DFT results

B3LYP-D4/C-PCM with 12 explicit outer waters run on [Cu(CH₂N₅)(H₂O)] dissolved in water, linear, singlet, ligand bound by 1 ring N; ligand, in any protonation state: 5-aminotetrazolate finished: d_av(Cu–N_ring) = 1.875 Å, average Cu–O_w bond distance = 1.897 Å, number of hydrogen bonds donated to outer-sphere water molecules = 2, total number of HBs accepted from the outer solvating waters = 6